Calculated properties

At the GGA-PBEsol level, 4H-silicon shows a mass density of 2.332 g/cm3, an average nearest-neighbour interatomic distance of 2.348 angstrom, a length of lattice vector a of 3.832 angstrom, a c of 12.58 angstrom and a mean bond length between the Si site and its 4 nearest neighbours of 2.351 angstrom. In experiments on it, a = 3.84, c = 12.59 Å (4H, single crystal, X-ray diffraction). In experiments on Si (Fd-3m), the density is 2329 kg/m³ (293 K).
According to GGA-PBE, NbTi2Si6 (space group C222, orthorhombic) has a mass density of 4.575 g/cm3, an average nearest-neighbour interatomic distance of 2.576 angstrom, a length of lattice vector a of 4.768 angstrom, a lattice parameter b of 8.231 angstrom, a c of 6.606 angstrom and a mean bond length between the Ti site and its 10 nearest neighbours of 2.688 angstrom.
At the DFT-LDA level, Pb2ZrSnO6 (space group P4mm, tetragonal) shows a mass density of 8.710 g/cm3, an average nearest-neighbour interatomic distance of 2.122 angstrom, a length of lattice vector a of 5.749 angstrom, a c of 4.155 angstrom and a smallest separation between any lead atom and another atom of 2.559 angstrom.
At the GGA-PBE level, zinc-blende BP (space group F-43m) (-3% uniaxial strain along [110]) shows a mass density of 3.024 g/cm3, an average nearest-neighbour interatomic distance of 1.941 angstrom, a shortest bond length from B to its first coordination sphere of 1.941 angstrom, a distance from B to its farthest first-shell neighbor of 1.966 angstrom and a mean strain normal to the load axis of 0.337 %. When unstrained BP (F-43m) is measured, the density is 2.9 g/cm³.